Calculated properties

formula & symmetry & system & theory & result \\
\hline
RuNiCu5Al & Pmm2 & - & DFT-r2SCAN & DOS within ~0.2 eV of E$_{F}$ 0.726 states/eV per atom \\
tetragonal MgPd$_{5}$Al$_{4}$ & P4/mmm & -1% biaxial strain in the (100) plane & SCAN & DOS within ~0.2 eV of E$_{F}$ 0.326 states/eV per atom \\
cubic Mg$_{2}$Cu & Fm$\bar{3}$m & on the lattice of Mg2Ni & DFT (LDA) & DOS within ~0.2 eV of E$_{F}$ 0.445 states/eV per atom; mean Fermi velocity ⟨v$_{F}$⟩ 9.711 10⁵ m/s; G$_{H}$ 11.22 GPa; polycrystalline Young's modulus (Hill) 31.93 GPa; single-crystal elastic constant C11 112.3 GPa; single-crystal elastic constant C12 48.40 GPa \\
trigonal Ti$_{3}$AsO$_{2}$ & P$\bar{3}$m1 & - & DFT-HSE06 & DOS within ~0.2 eV of E$_{F}$ 0.586 states/eV per atom \\